formula & case & theory & remark & V_O filling energy per ½Cl2 (charge 0 vacant, +1 occupied, εF at the CBM, negative if energy is released) [eV] & V_O filling energy per ½Cl2 (charge +2 vacant, +1 occupied, εF at the CBM, negative if energy is released) [eV] \\
\hline
Cl_O defect in a-In-Zn-O (In/Zn = 2/1) & at an O site originally bonded to Zn at 1.96 Å, Zn at 2.04 Å, In at 2.13 Å, In at 2.20 Å & HISS & a learned potential made the glass; not checked against measurements; one site in one model & -2.04 & -2.08 \\